1. NiSn(OH)6 in P21: r2SCAN+U magnetic moment 0.0 μB per atom
2. CaBe₂As₂ in P3̄m1: r2SCANh theoretical band gap 1.4 eV
3. AgMgZnAlTe₄ in I4̄: r2SCAN+rVV10 volume 30 Å³ per atom
4. tetragonal rhenium disilicide: r2SCAN density 10.28 g/cm³, energy above competing phases 234 meV/atom, cohesive energy 5.78 eV/atom, states at Fermi level 0.40 per eV per atom; vs measured: density = 10.71 g/cm³ (tetragonal, MoSi2 type)
5. ordered Hg₀.₇₅Cd₀.₂₅S in I4̄2m: r2SCAN+rVV10 formation energy -0.3 eV per atom
6. TlInP₂ in I4̄2d: r2SCAN+rVV10 volume 26 Å³ per atom
7. BiTe₃ in Cmcm, (110) slab: r2SCAN+D4 (remark: perhaps lowered by a distortion) surface energy 0.2 J/m²
8. pyrochlore La2Hf2O7 in Fd-3m: PBEsol theoretical least direct gap 4.20 eV
9. TlCuZn₁₂S₁₄ in P1: r2SCANh theoretical band gap with spin-orbit coupling 1.80 eV
10. chalcopyrite BeSnAs2 in I-42d, interstitial H: the study of a defect (r2SCAN+rVV10, against HSE06's band edges) defect's formation energy in mid-gap, under the growth that favours it 2.04 eV
11. CaHf₂ZrN₄ in R3̄m: r2SCAN density 9.12 g/cm³, energy above competing phases 10 meV/atom, cohesive energy 6.86 eV/atom, states at Fermi level 0.10 per eV per atom
12. LiGaTi2N4 in I-4: HSE06 magnetic moment 0.0 μB per atom
13. Bi₂OS₂ in P4/nmm: rev-vdW-DF2 density 7.51 g/cm³, energy above competing phases -7 meV/atom
14. LiCa₂YSeS₃ in Pnma: a learned potential, on a structure that the potential relaxed and DFT didn't volume by a learned potential, on a structure that it relaxed and DFT didn't 22.51 Å³ per atom, formation energy by a learned potential, on a structure that it relaxed and DFT didn't -2.253 eV per atom, energy above rivals by a learned potential, on a structure that it relaxed and DFT didn't 25 meV per atom
15. CsSc₁₆Te₂₀ in P2/m: r2SCAN+rVV10 formation energy -1.4 eV per atom
16. GaAlTiO5 in Pnma: HSE06 theoretical band gap 5.8 eV
17. Sc₂Ti₄N₅ in C2/m: r2SCAN bulk modulus 218 GPa
18. Y10Rh3Pd27 in I4/m, interstitial C: PBEsol binding energy of one added C atom 2.19 eV, volume that one added C atom takes up 5.0 Å³
19. Fe₅Co₆Al in Immm: r2SCAN density 7.99 g/cm³, energy above competing phases 1 meV/atom, cohesive energy 4.88 eV/atom, states at Fermi level 0.19 per eV per atom
20. PdGe₄O₄ in F4̄3m: HSE06 theoretical band gap 3.5 eV
21. Fe₂Co₃Al in P4/nmm: r2SCAN volume 11 Å³ per atom
22. Na2SrGeSb2(PO4)6 in C2/c: r2SCAN mean surface energy of the equilibrium shape 0.78 J/m², share of the equilibrium shape on its main form of face 44 %, flatness of the equilibrium shape 1.93, elongation of the equilibrium shape 1.18, formation energy of a 5 nm particle -2.177 eV per atom
23. Tl₂WO₆ in Pbcn: r2SCAN magnetic moment 0.0 μB per atom
24. Ti₂Nb₃Al₂Si₂ in Pnma, (101) slab: r2SCAN (remark: on (101), C next to Nb and Ti, H to Al and Nb) energy of CH4's fragments side by side in r2SCAN -0.70 eV